Si$_{0.5}$Ge$_{0.5}$(100)-(2×1) surface, each dimer atom capped by one Cl, etch step (*Si)SiCl3 + HCl(g) → *SiH + SiCl4(g) (HCl breaking the last Si-Si back bond; once the site has reacted with 2 Cl2), 1.22 nm² cell by r2SCAN+rVV10 (remark: includes the strain of a crowded layer; one random arrangement of the alloy; other bonds change too) => ZPVE correction to ΔE$_{rxn}$ (separated products relative to separated reactants) 0.06 eV
gas-phase dissociation Ga(allyl)2⁺ → Ga(allyl)⁺ + allyl by ωB97M-V//ωB97X-D3(BJ) (remark: not checked against measurements) => 0 K dissociation energy 1.90 eV
two-atom system of uncharged K and Br in free space, lowest electronic state found, head-on collision, by centre-of-mass energy by scalar-relativistic r2SCAN (remark: not checked against measurements) => apsis of the collision at 1 eV 1.966 Å, apsis of the collision at 3 eV 1.876 Å, apsis of the collision at 10 eV 1.673 Å, apsis of the collision at 30 eV 1.386 Å, apsis of the collision at 100 eV 1.061 Å, apsis of the collision at 300 eV 0.788 Å
gas-phase dissociative electron attachment e⁻ + Ge(OH)(dmap) → Ge(dmap)⁻ (rearranged) + OH, dmap: 1-dimethylamino-2-propoxo by B2GP-PLYP-D3(BJ)//ωB97X-D3(BJ) (remark: not checked against measurements) => 0 K thermochemical limit for the reaction 4.46 eV
alpha-Al$_2$O$_3$, substitutional C on the Al site adjacent to an Al vacancy (CAl–VAl), charge 0, spin 1, about C1 symmetry, nucleus: O with 4 Al at 1.85 to 2.07 Å, 2.45 Å from the atom with the most spin by PBEsol on HSE06 geometries (remark: the ground state is unsure) => isotropic ¹⁷O HFCC -5.19 MHz, anisotropic ¹⁷O hyperfine coupling constant b (A∥ = a + 2b) -12.2 MHz, Voronoi spin population of the atom 0.153 electrons
cubic Al$_3$Sc (Pm$\bar{3}$m), Mo diffusing by the vacancy mechanism, on Al's site, paired with a vacancy of Al by PBEsol on r2SCAN geometries (remark: not checked against measurements) => vacancy–solute binding energy, positive for attraction 0.11 eV
the gas-phase dissociation GeHMe⁻ → GeMe⁻ + H by ωB97M-V//ωB97X-D3(BJ) (remark: not checked against measurements) => 0 K dissociation energy 2.88 eV
β-Si$_3$N$_4$ (0001) surface with NH$_2$ and NH densities of 6.0 and 6.0 nm⁻², respectively, reaction N-H* + Hf(OtBu)4 → N-Hf(OtBu)3* + tBuOH (first ligand exchange), 1.50 nm² cell by ωB97M-V//r2SCAN+rVV10 (remark: r2SCAN+rVV10 missed its lab check on barriers) => transition-state energy relative to the adsorbed state 0.83 eV, transition-state energy relative to the separated reactants -0.22 eV, reverse barrier height with respect to the products in their adsorbed state 0.47 eV, effective energy barrier including the desorption step (largest climb from any state to any later state) 0.88 eV
pristine ruthenium (0001) substrate, N atom (in C6H6N; bonded to H and C, and to Ru of the surface) of the adsorbed product of the step aniline → NHPh* + H* (aniline dissociates at a bond to H), coverage 0.99 per nm² by RPBE ΔSCF on r2SCAN+rVV10 geometries (remark: not checked against measurements; the product may have lower forms) => core-level N 1s binding-energy shift (relative to N bonded to 2 H and C in gaseous aniline, after adding the adsorbate-free surface's work function) -2.86 eV
intermediate in the gas-phase ligand-exchange reaction Rh(CH$_2$CHCH$_2$)$_3$ + AlH(CH$_3$)$_2$ → RhH(CH$_2$CHCH$_2$)$_2$ + Al(CH$_2$CHCH$_2$)(CH$_3$)$_2$, singlet, with both the old and the new bonds by r2SCAN-D4//ωB97X-D3(BJ) (remark: not checked against measurements) => relative enthalpy at 298 K (vs. separated reactants) -98.5 kJ mol⁻¹
aqueous half-reaction [RuO2F3(H2O)]⁻ + 2 H⁺ + 2 e⁻ ⇌ [RuF3(OH)2(H2O)]⁻ by LC-ωPBE-D3(BJ)/SMD//B3LYP-D4 with no outer waters (remark: the same calculation in ωB97M-V/SMD missed its lab check; the method's mean absolute error on like measurements is 0.44 V) => standard redox potential (vs. SHE) 1.46 V
monoclinic (P21/c) ZrO2 with La on 6.25% of the cation sites and compensating vacancies on 1.56% of the O sites, clamped to the polar phase's (111) plane at +3% biaxial strain, in its own lowest orientation, one quasi-random Zr30La2O63 cell by HSE06 on r2SCAN+rVV10 geometries (remark: not checked against measurements) => calculated E$_g$ (counting any defect levels) 5.05 eV
gas-phase reaction AsH2(tBu) + HF → AsH2F + isobutane by r2SCAN-D4//PBE0-D3(BJ) => reaction enthalpy at 298 K -20.9 kJ mol⁻¹
H-covered InP(001)-2×2, reaction SiH4(g) + H* → SiH3* + H2(g) (exchange with a surface group; the molecule's H atom bonds to the surface group's H atom, and the rest of the molecule stays on the surface) at a surface P atom, one H on each dimer, 1.39 nm² cell by transition-state theory on HSE06-D3(BJ)//r2SCAN+rVV10 (remark: not checked against measurements) => base-10 logarithm of the per-site rate (s⁻¹, per free site) of barrier crossing from the gas at 1 Torr and 400 °C -6.0, base-10 logarithm of the per-site rate (s⁻¹, per free site) of barrier crossing from the gas at 1 Torr and 550 °C -4.4, base-10 logarithm of the per-site rate (s⁻¹, per free site) of barrier crossing from the gas at 1 Torr and 700 °C -3.2, log10 of the rate coefficient in s⁻¹ for crossing the barrier out of the adsorbed state at 400 °C 0.1, log10 of the rate coefficient in s⁻¹ for crossing the barrier out of the adsorbed state at 550 °C 2.1, log10 of the rate coefficient in s⁻¹ for crossing the barrier out of the adsorbed state at 700 °C 3.6
gaseous SiMe2(NMe2)⁻, singlet, anion of: (dimethylamido)dimethylsilicon by ωB97X-D3(BJ) => zero-point vibrational energy (ZPVE) 4.189 eV
gas-phase reaction Ti(C5Me5)(OMe)3 → Ti(OMe)3 + C5Me5 by a collision-limit estimate on ωB97M(2)//PBE0-D3(BJ) (remark: not checked against measurements) => log₁₀ of the upper-bound high-pressure-limit rate coefficient in s⁻¹ at 200 °C -10.6, log₁₀ of the upper-bound high-pressure-limit rate coefficient in s⁻¹ at 300 °C -4.7, log₁₀ of the upper-bound high-pressure-limit rate coefficient in s⁻¹ at 400 °C -0.6
orthorhombic HfSi (Pnma), interstitial Hf (Hf$_{i}$) by RPBE (remark: the same calculation in r2SCAN missed its lab check on diffusion in compounds; its lowest form is Hf on Si's site plus Si interstitial; a lower path may exist) => E$_m$ along c 1.86 eV, activation energy for diffusion along c (formation + migration), stoichiometric crystal at 300 °C 9.23 eV, migration energy along c, referenced to the lowest-energy metastable state on the migration path 0.30 eV
4H-SiC (P63mc), interstitial C, 4H polytype, charge +1, spin 1/2, about C1 symmetry, nucleus: Si with 4 C at 1.83 to 1.87 Å, 1.83 Å from the atom with the most spin by DFT-HSE06 (remark: the isotropic part lacks core polarization) => isotropic hyperfine constant a(²⁹Si) -17.0 MHz, ²⁹Si anisotropic HFCC A$_{aniso}$ (A∥ = A$_{iso}$ + 2A_aniso) -2.41 MHz
two-atom system of uncharged Rb and Rh in free space, lowest electronic state found, relative to the separate atoms by scalar-relativistic PBE0 (remark: not checked against measurements) => two-body interaction energy at 1.3 Å separation 44.92 eV, two-body interaction energy at 1.4 Å separation 27.76 eV, two-body interaction energy at 1.5 Å separation 16.75 eV, two-body interaction energy at 1.6 Å separation 9.718 eV, two-body interaction energy at 1.8 Å separation 2.588 eV, two-body interaction energy at 2 Å separation 0.146 eV
formation of [MoF$_6$]³⁻ and H$_2$O from [MoF$_5$(H$_2$O)]²⁻ and F⁻ in aqueous solution by PBE0-D3(BJ)/SMD//B3LYP-D4 with no outer waters (remark: the same calculation in ωB97M-V/SMD missed its lab check; the method's mean absolute error on like measurements is 8.8 log units) => log₁₀ K$_{bind}$ (25 °C) 7.7
4H-SiC (space group P6₃mc) with 1.56% of the Si atoms replaced by Te (7.6×10²⁰ cm⁻³), periodic array of neutral dopants, site beside 4 C (hexagonal), at the undoped r2SCAN lattice, site symmetry 3m by DFT-r2SCAN (remark: not checked against measurements; another form is close in energy, and other methods may prefer it) => mean Te nearest-neighbour bond length 2.135 Å, smallest first-neighbour distance around tellurium 2.088 Å, longest bond length around Te 2.276 Å, Te off-center displacement 0.36 Å, mean bond distance between the atom to be replaced and its first neighbours in the perfect host crystal 1.888 Å, mean stress-free linear lattice strain 0.282 %
gaseous Cu(NH3), name: amminecopper by ωB97X-D3(BJ) => distance between the copper and nitrogen atoms 2.101 Å
polar orthorhombic (Pca21) ZrO2 with K on 6.25% of the cation sites and compensating vacancies on 4.69% of the O sites, stress-free, one quasi-random Zr30K2O61 cell, single domain, axis 1 the long one and 3 along the polarization as counted from fluorite by r2SCAN+rVV10 (remark: not checked against measurements; a more distorted form of the stress-free polar phase is lower) => piezoelectric coefficient d$_{33}$ -2.1 pm/V, piezoelectric coefficient d$_{31}$ -1.2 pm/V, piezoelectric coefficient d$_{32}$ -5.0 pm/V, piezoelectric coefficient d$_{15}$ -2.7 pm/V, piezoelectric coefficient d$_{24}$ 6.4 pm/V, d33,f piezo coefficient of a clamped thin film (c-axis direction) -4.12 pm/V
Y substituting for Mo in free-standing monolayer 2H-MoTe$_2$ by r2SCAN+rVV10 + spin-orbit coupling (remark: such values missed their lab check) => acceptor ionization energy (0/-) 0.46 eV, (0/-) CTL below the CBM 0.57 eV, position of the 0/-1 defect transition level relative to E$_{vac}$ -4.48 eV, (-/2-) CTL above the VBM 1.12 eV, (-/2-) CTL below the CBM -0.08 eV, position of the -1/-2 defect transition level relative to E$_{vac}$ -3.83 eV
Si–O bond scission in Si(OH)$_2$F-OSiH$_3$, a molecular model of SiO$_2$, via acidic hydrolysis with H$_3$O⁺ in water, 2 further explicit waters, etchant at 1 mol/L, an alternative to the lowest path found, associative path by LC-ωPBE-D3(BJ)/SMD//B3LYP-D4 (remark: this method missed its lab check; the vibrations don't confirm a saddle; probably too high, as the hydronium must stay beside the bond) => ΔG‡(25 °C, largest rise from reactants or any earlier minimum) 81.1 kJ mol⁻¹
clean m-HfO$_2$($\bar{1}$11), reaction Hf(CH3COO)4* + 4 H* (on O) → Hf vacancy holding 4 H + Hf(CH3COO)4(g) at a top Hf atom (originally bonded to 6 O), 1.31 nm² cell by rev-vdW-DF2//r2SCAN+rVV10 (remark: not checked against measurements; a state may be metastable; crowded by its periodic images; the last uptake includes an O atom's return to its site) => energy cost of releasing the etch product from the surface into the gas phase 4.81 eV
gaseous PbMe, name: methyllead by ωB97X-D3(BJ) => zero-point vibrational energy (ZPVE) 0.918 eV, lowest harmonic vibrational frequency 442 cm⁻¹, max. harmonic vib. freq. 3143 cm⁻¹
gaseous ReF4, name: rhenium tetrafluoride by binary-encounter-Bethe (BEB) theory on Hartree-Fock orbitals with an ωB97M-V threshold (remark: not checked against measurements; Hartree-Fock's electronic state may differ from DFT's) => Maxwell-averaged electron ionisation rate coefficient ⟨σv⟩ at T$_e$ = 2 eV 3.8e-17 m³/s, Maxwell-averaged electron ionisation rate coefficient ⟨σv⟩ at T$_e$ = 3 eV 4.2e-16 m³/s, Maxwell-averaged electron ionisation rate coefficient ⟨σv⟩ at T$_e$ = 5 eV 4e-15 m³/s, Maxwell-averaged electron ionisation rate coefficient ⟨σv⟩ at T$_e$ = 10 eV 3.1e-14 m³/s
Mo(NH$_2$)I* → MoI* + NH$_2$* on the Mo/N-terminated β-Mo$_2$N(001) surface by harmonic transition-state theory on r2SCAN+rVV10//rev-vdW-DF2 (remark: the same calculation in rev-vdW-DF2 missed its lab check on barriers) => log10 of the reverse rate constant in s⁻¹ at 300 °C, per site at unit coverages 9.6
gas-phase dissociation c-C5HF7⁺ → C5HF6 (SMILES F[C]1C(F)=CC(F)(F)C1(F)F) + F⁺, parent molecule: 1,3,3,4,4,5,5-heptafluorocyclopentene by ωB97M-V//ωB97X-D3(BJ) (remark: not checked against measurements) => 0 K dissociation energy 10.78 eV
the reaction CH3NC* → CH3N* + C* on Si-terminated C49-TiSi2(021) (axes a < c < b) by r2SCAN+rVV10//rev-vdW-DF2 (remark: not checked against measurements) => reaction energy at infinite separation of the adsorbed species -1.26 eV
[Co(C$_3$H$_4$N$_2$)(H$_2$O)$_5$]2+ = [Co(C$_3$H$_4$N$_2$)(OH)(H$_2$O)$_4$]+ + H+ (aqueous), ligand, in any protonation state: pyrazole by ωB97M-V/SMD//B3LYP-D4 with 12 explicit outer waters (remark: this method missed its lab check; the method's mean absolute error on like measurements is 1.6 log units) => −log₁₀ K$_a$ (T = 25 °C) 8.6, ΔG°_rxn(25 °C) 49.1 kJ mol⁻¹